rhodium aluminide (Pm-3m, No. 221), vacancy-assisted Pd migration, on Rh's site, paired with a vacancy of Rh, rich limits set by the pure elements or spontaneous vacancies, ignoring other compounds by PBEsol on r2SCAN geometries (remark: the same calculation in r2SCAN missed its lab check; an upper bound; diffusion in real samples may be far faster) -> activation energy of diffusion with equilibrium vacancies, Rh-rich 5.29 eV, activation energy of diffusion with equilibrium vacancies, Al-rich 3.36 eV
hafnium (P6₃/mmc, No. 194), vacancy-assisted Y migration, on Hf's site, paired with a vacancy of Hf by optB86b-vdW on r2SCAN geometries (remark: the same calculation in r2SCAN missed its lab check on differences between solutes) -> activation energy of diffusion with equilibrium vacancies 3.13 eV, Q at fixed vacancy concentration 0.81 eV
Ti₂AlC (P6₃/mmc, No. 194), vacancy-assisted Be migration, on Al's site, paired with a vacancy of Al by PBEsol on r2SCAN geometries (remark: the same calculation in r2SCAN missed its lab check; diffusion in real samples may be far faster) -> Q with thermal equilibrium vacancies (relative to bulk Al) 3.85 eV
titanium monosilicide (Pnma, No. 62), vacancy-assisted Ag migration, on Si's site, paired with a vacancy of Si, axes b < c < a, rich limits set by the pure elements or spontaneous vacancies, ignoring other compounds by RPBE on r2SCAN geometries (remark: the same calculation in r2SCAN missed its lab check; an upper bound; diffusion in real samples may be far faster) -> activation energy of diffusion with equilibrium vacancies, Ti-rich 3.82 eV, activation energy of diffusion with equilibrium vacancies, Si-rich 5.30 eV
hafnium carbide (Fm-3m, No. 225), vacancy-assisted Sc migration, on Hf's site, paired with a vacancy of Hf, rich limits set by the pure elements or spontaneous vacancies, ignoring other compounds by DFT-r2SCAN (remark: this method missed its lab check; a lower path may be missing; diffusion in real samples may be far faster) -> activation energy of diffusion with equilibrium vacancies, Hf-rich 13.31 eV, activation energy of diffusion with equilibrium vacancies, C-rich 11.87 eV
ruthenium aluminide (Pm-3m, No. 221), vacancy-assisted Re migration, on Al's site, paired with a vacancy of Al, rich limits set by the pure elements or spontaneous vacancies, ignoring other compounds by RPBE on r2SCAN geometries (remark: the same calculation in r2SCAN missed its lab check; the vacancy wasn't relaxed in its final electronic state; diffusion in real samples may be far faster) -> activation energy of diffusion with equilibrium vacancies, Ru-rich 6.46 eV, activation energy of diffusion with equilibrium vacancies, Al-rich 7.73 eV
Ni3Si (Pm-3m), Cd migration by the vacancy mechanism, on Ni's site, paired with a vacancy of Ni, rich limits set by the pure elements or spontaneous vacancies, ignoring other compounds by RPBE on r2SCAN geometries (remark: the same calculation in r2SCAN missed its lab check; an upper bound; diffusion in real samples may be far faster) -> activation energy of diffusion with equilibrium vacancies, Ni-rich 2.09 eV, activation energy of diffusion with equilibrium vacancies, Si-rich 1.53 eV
ZrSi2 (Cmcm), Cd migration by the vacancy mechanism, on Si's site, paired with a vacancy of Si, axes c < a < b, rich limits set by the pure elements or spontaneous vacancies, ignoring other compounds by RPBE on r2SCAN geometries (remark: the same calculation in r2SCAN missed its lab check; diffusion in real samples may be far faster) -> activation energy of diffusion with equilibrium vacancies, Zr-rich 1.20 eV, activation energy of diffusion with equilibrium vacancies, Si-rich 2.03 eV